DFT results

Calculations on the reaction H(g) → H(surface) on InGaZnO₄ (amorphous, initially clean) + 15.5 H(ads) per nm² (1.16 nm² supercell) with rev-vdW-DF2//r²SCAN+rVV10 (remark: not checked against measurements; a rebuilt layer, which a real surface needn't reach; electrons probably enter the slab's conduction band, so it's sensitive to the cell and method; one patch of a glass that a learned potential made) yield an average reaction energy from zero to this coverage of -2.73 eV.